Formula; Symmetry; System; Theory; Remark; E_f [eV]
CrMoV2; Fm-3m, No. 225; neutral vanadium antisite on the Cr site, 32-atom cell, from the pure elements; PBEsol; -; 0.05
Zr2V3Al; R-3m; neutral V-on-Al antisite, 24-atom cell, from the pure elements; HSE06; doubtful: it includes the strain energy of another functional's geometry; 0.47
Bi4Ba3Li4; C2/m, No. 12; neutral missing Bi atom (VBi) (6-fold site), 33-atom cell, from the pure elements; MACE-MPA-0 (machine-learned potential); -; 2.39
Cd5S3Te2; Cm, No. 8; neutral S antisite on the Cd site (SCd) (site 4 of 5), 30-atom cell, from the pure elements; r²SCAN; -; 2.71
Al3GaIn2N6; Pm, No. 6; neutral N self-interstitial (N_i), 24-atom cell, from the pure elements; MACE-MPA-0 (machine-learned potential); -; 3.00
ZrSi3O8; Cmmm, No. 65; neutral missing O atom (VO) (next to 3 Si), 24-atom cell, from the pure elements; r²SCAN; -; 6.51
CaMg14Zr; P-6m2; neutral Ca-on-Mg antisite (next to 2 Ca and 10 Mg), 32-atom cell, from the pure elements; HSE06; doubtful: it includes the strain energy of another functional's geometry; 0.61
SnAuAg; F-43m, No. 216; neutral Sn self-interstitial (Sn_i), 24-atom cell, from the pure elements; HSE06; doubtful: it includes the strain energy of another functional's geometry; 1.07
Zn2Ag2Ca3P4; P-3m1, No. 164; neutral missing Zn atom (VZn), 33-atom cell, from the pure elements; r²SCAN; -; 1.43
Co5Fe2Si; Pbam, No. 55; neutral Co antisite on the Si site (CoSi), 32-atom cell, from the pure elements; HSE06; doubtful: it includes the strain energy of another functional's geometry; 0.29
thallium carbodiimide; P-1, No. 2; neutral N antisite on the C site (NC) (site 2 of 2), 30-atom cell, from the pure elements; LDA; doubtful: it includes the strain energy of another functional's geometry; 1.15
In2ZnPt9; P4/mmm, No. 123; neutral Pt antisite on the In site (PtIn), 24-atom cell, from the pure elements; r²SCAN; -; 2.00